DFT-HSE06 gives gamma-Ca$_2$O$_4$Si a calculated band gap of 5.9 eV.
In experiments on Cr2O3 (R-3c), the Curie-Weiss temperature is -485 K (Al2O3 type). DFT-r2SCAN predicts that Cr$_2$O$_3$ (No. 167) has a Curie Weiss temperature of -181 K and a fastest magnon speed of 16 km/s.
DFT-r2SCAN gives La2ZrN2S2 (I4/mmm) a bulk over shear modulus of 1.72, a longitudinal sound speed of 6.06 km/s, a transverse sound speed of 3.47 km/s, a mean sound speed of 3.85 km/s, a Debye temperature of 428 K and a minimum lattice thermal conductivity of 1.0 W/(m K).
DFT-r2SCAN gives MnAu4Al2 (I4/mmm) a resistivity times mean free path along worst axis of 13.9 ×10⁻¹⁶ Ω m².
DFT-HSE06 predicts that Cu$_3$Fe$_4$O$_{12}$Yb (No. 204) has a calculated least direct gap of 2.04 eV.
DFT-r2SCAN predicts that Eu3Sc2O7 (Cmc21) has a volume of 14 Å³ per atom.
DFT-r2SCAN gives delafossite CuLaO$_2$ (No. 166) an electrons per atom (filled shells, La 5d) of 1.2, a band centre from the valence band top (filled shells, La 5d) of -3.13 eV, an electrons per atom (filled shells, La 4f) of 0.2, a band centre from the valence band top (filled shells, La 4f) of -2.06 eV, an electrons per atom (filled shells, Cu 3d) of 9.5 and a band centre from the valence band top (filled shells, Cu 3d) of -1.04 eV.
r2SCAN+rVV10 gives Br$_2$CaClK (No. 63) an electron density of states mass of 0.87 m_e, an effective density of conduction states at 300 K of 2e+19 per cm³, a distance to the next conduction band of 0.20 eV, a hole mass of 2.1 m_e, a hole density of states mass of 1.9 m_e and an effective density of valence states at 300 K of 6.5e+19 per cm³.
DFT-r2SCAN gives EuO$_8$P$_2$Sr$_2$ (No. 166) a nearest neighbours (P–O) of 1.53 Å, a nearest neighbours (Sr–O) of 2.44 Å and a nearest neighbours (Eu–O) of 2.58 Å.
DFT-r2SCAN gives Ca$_2$O$_6$OsY (No. 14) a mean Bader basin volume (Ca) of 11.9 Å³, a mean Bader basin volume (Y) of 12.0 Å³, a mean Bader basin volume (Os) of 10.7 Å³ and a mean Bader basin volume (O) of 13.6 Å³.
DFT-r2SCAN predicts that La2Zn (C2/m) has an absorption of a small sphere in water (400 to 700 nm) of 17 μm²/μm³ and an absorption of a small sphere in water (700 to 1350 nm) of 3.6 μm²/μm³.
DFT-r2SCAN predicts that AlHfPd$_{14}$ (No. 123) has a states at Fermi level with spin-orbit coupling of 0.83 per eV per atom.
DFT-r2SCAN gives Fe$_3$TaV$_2$ (No. 123) a log moment slope with log volume of 2.76 and a hydrostatic bulk modulus of 141 GPa.
DFT-r2SCAN gives HfPd$_2$Y (No. 166) a nearest neighbours (Hf–Pd) of 2.74 Å and a nearest neighbours (Y–Pd) of 2.95 Å.
r2SCAN+rVV10 shifted to the HSE06 gap gives Lu$_2$Te$_3$ (No. 70) a calculated onset above band gap of 1.02 eV, an onset of direct absorption at 10 per μm of 2.47 eV, a direct absorption at 589 nm of 0.96 per μm and an efficiency of an ideal solar cell 0.5 μm thick by direct absorption of 10.1 %.
r2SCAN+U gives GdCo$_2$CmO$_6$ (No. 26) a field gradient Vzz (Gd) of -13.1 ×10²¹ V/m², a field gradient's asymmetry (Gd) of 0.26, a quadrupole coupling size (Gd) of 402 MHz, a highest NQR line (Gd) of 203 MHz, a field gradient Vzz (Co) of 2.16 ×10²¹ V/m² and a field gradient's asymmetry (Co) of 0.71.